DFT results

1. Ga3AsS3 (space group R3m): r2SCANh volume 21.5 Å³ per atom
2. ScVO4 (space group I4_1/amd), temperature: 300: Boltzmann equation in PET-MAD, on a structure that the potential relaxed and DFT didn't fractional contribution of the wave-like channel to κph at T = 300 K from the BTE using a machine-learning potential (MLP) 17.09 %, 4ph share of the total scattering rate of heat-carrying phonons at 300 K (phonon BTE with an ML potential) 11.3 %, mean free path above which phonons carry half of the heat at 300 K (Boltzmann transport, machine-learned potential) 3.7 nm, lattice contribution to the a-axis thermal conductivity at 300 K (MLFF + BTE) 4.01 W/m-K, κL along b at 300 K (BTE, MLIP) 4.01 W/m-K, κL,c(300 K) from MLIP + phonon BTE 4.54 W/m-K
3. KYO2 (space group R-3m), window: 120 400: PBEsol position of the strongest Raman peak between 120 and 400 cm⁻¹ 352 cm⁻¹, differential Raman cross-section per unit volume of the most intense peak between 120 and 400 cm⁻¹ 78.6 10⁻⁹ per cm and steradian, total Raman scattering efficiency in the 120–400 cm⁻¹ range (excluding LO modes) 78.6 10⁻⁹ per cm and steradian, peak area of the strongest Raman mode in the 120–400 cm⁻¹ region normalized to the area of the entire spectrum 89 %, maximum zone-center phonon frequency without the nonanalytic correction 470 cm⁻¹
4. K2Pd (space group I4/mmm): r2SCAN shear modulus 4 GPa, elastic modulus 12 GPa
5. SrO2 (space group I4/mmm): PBE0 calculated minimum direct band gap 5.35 eV, calculated E_gap with SO coupling 5.33 eV, mass per unit volume 4.75 g cm⁻³, E_compound − E_competing phases 26 meV atom⁻¹; vs expt.: density = 4.78 g/cm³ (tetragonal, 298 K)
6. RbAuZn (space group P-3m1), (01-13) facet: LDA E_surf 0.49 J/m^2
7. Ca6Mg2O (space group Fm-3m): linear response in r2SCAN EPC constant λ 0.31
8. BeB2S4 (space group I-4): r2SCAN calculated band gap Eg 2.74 eV